DFT results

Compound, System, Method, Remark, Result
Ia-3 phase of In2O3 in which silicon substitutes for 6.25% of the indium atoms (1.9×10²¹ dopants per cm³), "periodic array of neutral dopants, site beside 6 O, at the undoped r2SCAN lattice, a competing form, moved to the site beside 6 O, site symmetry 2", r2SCAN, not checked against measurements, energy relative to the preferred form with site symmetry -3 0.070 eV; mean nearest-neighbour distance of silicon 2.029 Å; min. NN distance of Si 1.688 Å; largest distance from Si to a nearest neighbor 2.704 Å; displacement of the Si atom from its ideal lattice site 0.34 Å
In2O3 (Ia-3) with Sn on 6.25% of the In sites (1.9×10²¹ cm⁻³), "periodic array of neutral dopants, site beside 6 O, at the undoped r2SCAN lattice, a competing form, moved to the site beside 6 O, site symmetry 2", r2SCAN, not checked against measurements, energy relative to the preferred form with site symmetry -3 0.070 eV; mean nearest-neighbour distance of tin 2.109 Å; min. NN distance of Sn 2.066 Å; largest distance from Sn to a nearest neighbor 2.154 Å; displacement of the Sn atom from its ideal lattice site 0.01 Å